DFT results

ZnMoH6 (R-3m, no. 166) by RPA@r2SCAN -> ΔHf 0.54 eV atom⁻¹
Ca6HfS8 (Fm-3m, no. 225), +3% strain along [111], no Poisson relaxation by hybrid DFT (HSE06) -> average nearest-neighbor distance ⟨dNN⟩ 2.724 angstrom, minimum first-shell coordination distance d_min of S 2.577 angstrom, d_max from S to its first coordination shell 2.883 angstrom
WNb2S6 (P-6m2, no. 187), at p = 1.5 GPa by r2SCAN+D3(BJ) -> ΔV/V0 -3.101 %
Ni4Cu5 (I4/mmm, no. 139) by DFT (r2SCAN) -> B0 183 GPa